Calculated properties

Q: What does DFT-HSE06 give for the (110) face of Ca5Ag in P4/mmm (10.6 Å slab) (remark: doubtful: it includes the strain energy of another functional's geometry)?
A: The surface energy is 0.5 J/m².